| crystal | space group | system | functional | remark | surface energy [J/m²] | experimental value |
|---|---|---|---|---|---|---|
| Zr<sub>3</sub>C<sub>2</sub>(0001) | R-3c, no. 167 | 10.7 Å thin film | DFT (LDA) | doubtful: it includes the strain energy of another functional's geometry | 1.1 | - |
| HT-clinoenstatite magnesium metasilicate(001) | - | 7.4 Å thin film | rigid-ion Morse (force field) | - | 1.6 | - |
| YAl2N3 | P21/m | (100) surface, 5.6 Å film | AM05 | doubtful: it includes the strain energy of another functional's geometry | 3.1 | - |
| LiB<sub>2</sub>C<sub>4</sub>(010) | Amm2, no. 38 | 3.9 Å thin film | PET-OMAD-S (machine-learned potential) | - | 3.8 | - |
| PtNiSn<sub>2</sub>(010) | Pnnm, no. 58 | 14.2 Å thin film | DFT-PBE | - | 1.0 | - |
| PtPdGeSi | Pmc21 | (010) surface, 6.2 Å film | SevenNet-l3i5 (machine-learned potential) | - | 1.5 | - |
| GeSc<sub>2</sub>Se<sub>2</sub>Te<sub>2</sub>(100) | Imm2, no. 44 | 11.2 Å thin film | DFT-PBEsol | - | 0.2 | - |
| B2 ScCu(110) | - | 13.8 Å thin film | SevenNet-l3i5 (machine-learned potential) | - | 0.9 | - |
| PtPdZn<sub>2</sub>(110) | Pmmm, no. 47 | 4.4 Å thin film | DFT-PBEsol | - | 1.5 | - |
| β-tin silicon(110) | - | 8.5 Å thin film | SCC-DFTB (tight binding) | - | 1.0 | Si (Fd-3m): surface energy = 1.81 J/m² (single crystal, (110) face, double cantilever beam) |
| cinnabar mercuric telluride(10-10) | P3<sub>1</sub>21, no. 152 | 13.7 Å thin film | PET-OMAD-S (machine-learned potential) | - | 0.3 | - |
| In3GaAlP5 | Imm2 | (010) surface, 8.1 Å film | SevenNet-0 (machine-learned potential) | - | 0.6 | - |